| crystal | space group | lab value | method | remark | computed electronic band gap [eV] |
|---|---|---|---|---|---|
| dysprosium oxide | R-3 | Dy2O3 (Ia-3): band gap = 4.8 eV | HSE06 | 4f levels left out | 5.65 |